Calculated properties

According to HSE06, Ta<sub>2</sub>TiSiC<sub>4</sub> (P3m1) (remark: doubtful: it includes the strain energy of another functional's geometry) has a formation enthalpy of -0.1 eV atom⁻¹.

At the HSE06 level, the (10-11) Cr<sub>2</sub>Mn surface (P-3m1) (9.9 Å film) (remark: doubtful: it includes the strain energy of another functional's geometry) shows a surface energy γ of 3.9 J m⁻².

According to MS-PBEl, neutral V<sub>Cl</sub> in laurionite-type BaHOCl (32-atom cell) has a total magnetization of the cell of 0.999 μB and a maximum atom-resolved spin moment of 0.024 μB.

At the vdW-DF-C09 level, Br<sub>Te</sub> in Cu<sub>2</sub>ZnGeTe<sub>4</sub> (I-4) (1 in 16) (remark: doubtful: it includes the strain energy of another functional's geometry) shows a substitution energy of -0.6 eV.

At the PBEsol level, a neutral Tl vacancy in TlTaF6 (R-3) (32-atom cell) shows an average displacement of first-nearest-neighbor atoms away from the defect site of -0.082 Å and a largest displacement of a host atom of 0.410 Å.

At the PBEsol level, In substituting for Cu in hcp Cu (P63/mmc) (under +1.5% of biaxial strain in the (0001) plane, 1 in 36) shows a cell length a of 2.562 Å, a lattice constant c of 4.135 Å, a ⟨d⟩ from the doped site to its 12 NNs of 2.619 Å and a change in cell volume per atom of 0.892 %.

At the PBEsol level, Ge<sub>Sn</sub> (site 2 of 2) in MgSn<sub>4</sub>Se<sub>5</sub> (C2/m) (1 in 12) shows a DOS near E<sub>F</sub> (about ±0.4 eV) of 0.078 states/eV per atom.

At the PBEsol level, Ca<sub>4</sub>Cu<sub>2</sub>S<sub>3</sub>O<sub>3</sub> (C2) (remark: doubtful: the cell and its end members may not have kept one structure) shows a Ca<sub>2</sub>CuO<sub>3</sub>–Ca<sub>2</sub>CuS<sub>3</sub> mixing energy (Immm endmembers as reference) of 86.13 meV per atom.

According to r2SCAN, Co<sub>3</sub>Cu<sub>2</sub>NiAl<sub>6</sub> (Pm) (remark: doubtful) has a DOS near E<sub>F</sub> (about ±0.4 eV) of 0.452 states/eV per atom.

According to HSE06, the (11-20) MgYPd<sub>4</sub>Sn<sub>2</sub> surface (R-3m) (6.9 Å film) (remark: doubtful) has a DOS near E<sub>F</sub> (about ±0.2 eV) of 0.407 states/eV per atom.

At the r²SCAN+SOC level, Er substituting for Ir in IrO2 (P42/mnm) (1 in 8) shows a DOS near E<sub>F</sub> (about ±0.4 eV) of 0.473 states/eV per atom, a total magnetization of the cell of 2.979 μB, a maximum atom-resolved spin moment of 2.856 μB and a maximum absolute m<sub>orb</sub> over all atomic sites of 0.963 μB.

At the TM level, neutral V<sub>Si</sub> in MgRhSi<sub>2</sub> (Cmcm) (32-atom cell) shows a DOS near E<sub>F</sub> (about ±0.4 eV) of 0.295 states/eV per atom.

At the LDA level, the (001) surface of Sn3TeSe3 (P21/m) (11.6 Å film) shows a surface energy γ of 0.3 J m⁻².

At the HSEsol level, the (10-11) Cu<sub>7</sub>In<sub>6</sub> surface (R-3m) (13.3 Å film) shows a calculated energy band gap of 0.0 eV.

According to r2SCAN, neutral v<sub>Rh</sub> in V<sub>6</sub>RhGa (Pm-3) (32-atom cell) has an average displacement of first-nearest-neighbor atoms away from the defect site of -0.042 Å and a largest displacement of a host atom of 0.049 Å.

At the MACE-MPA-0 (machine-learned potential) level, the (100) Pd<sub>2</sub>AuIn<sub>2</sub> surface (P4/mbm) (11.1 Å film) shows a surface energy γ of 1.0 J m⁻².

At the HSE06 level, Cl substituting for Te (site 2 of 7) in W4STe7 (Cm) (1 in 14) (remark: doubtful: it includes the strain energy of another functional's geometry) shows a substitution energy of 0.7 eV.

According to r2SCAN, Ti<sub>2</sub>FeIr<sub>2</sub>CuAl<sub>2</sub> (P-4m2) has a cell length a of 4.239 Å and a lattice constant c of 6.020 Å.

According to r²SCAN+D3(BJ)-ATM, Te<sub>I</sub> in Rb<sub>2</sub>N<sub>3</sub>I (P4/mbm) (1 in 8) has a total magnetization of the cell of 1 μB and a maximum atom-resolved spin moment of 0.763 μB.

At the r2SCAN level, CeAu4Zn2 (I4/mmm) shows a net magnetic moment μ of 0.1 μB per atom.

At the r²SCAN+rVV10 level, a F atom occupying an O lattice site (F_O) (next to 1 Cr) in In2CrTeO8 (Cmmm) (1-in-16 replacement) shows a total magnetization of the cell of 5 μB and a maximum atom-resolved spin moment of 2.469 μB.

At the HSEsol level, the (001) Zr<sub>4</sub>CuSe<sub>4</sub>S<sub>4</sub> surface (F-43m) (5.2 Å film) (remark: doubtful: it includes the strain energy of another functional's geometry) shows a surface energy γ of 0.6 J m⁻².

According to PBEsol, neutral V<sub>Si</sub> (site 2 of 4) in Si<sub>4</sub>C (C2/m) (30-atom cell, Si-rich) has a formation energy E<sub>f</sub> of 2.0 eV.

At the PBE0 level, Cl<sub>O</sub> (5-fold site) in Rb<sub>2</sub>Sb<sub>2</sub>Al<sub>2</sub>O<sub>7</sub> (P-3m1) (1 in 14) (remark: doubtful) shows a calculated widest gap in the density of states around E<sub>F</sub> of 2.218 eV.

At the BEEF-vdW level, the (100) V<sub>5</sub>GaAl<sub>2</sub> surface (I4/mmm) (3.7 Å film) (remark: doubtful: it includes the strain energy of another functional's geometry) shows a surface energy γ of 2.0 J m⁻².

According to HISS, neutral V<sub>Ge</sub> in Pt<sub>2</sub>Cu<sub>5</sub>Ge (Pbam) (32-atom cell) has a DOS near E<sub>F</sub> (about ±0.4 eV) of 0.216 states/eV per atom.

At the PBEsol level, Ca<sub>5</sub>PdAu<sub>4</sub> (P4/mmm) shows a bulk elastic modulus of 59 GPa.

According to PBEsol, Ag substituting for Mg in BaCaMg (I4mm) (1 in 9) has a substitution energy of -0.3 eV.

At the r2SCAN level, a (10-10)-cut slab of CaSn<sub>2</sub> (about 12 Å thick, with Ge for the outermost Sn) (remark: doubtful) shows an E<sub>vac</sub> − E<sub>F</sub> of 4.3 eV.

According to r²SCAN+D3(BJ)+SOC, Bi<sub>Sn</sub> (site 2 of 2) in ZrNbSn<sub>2</sub>S<sub>8</sub> (Pm) (1 in 8) (remark: doubtful: it includes the strain energy of another functional's geometry) has a substitution energy of 0.7 eV.

According to SOGGA11, Pt<sub>Ir</sub> in Ba<sub>4</sub>IrO<sub>6</sub> (R-3c) (1 in 4) (remark: doubtful: it includes the strain energy of another functional's geometry) has a substitution energy of 0.2 eV.

At the PBEsol level, Pb<sub>In</sub> (site 2 of 3) in Ni<sub>6</sub>AuIn<sub>4</sub>Bi (P-6m2) (1 in 12) shows a substitution energy of 0.4 eV.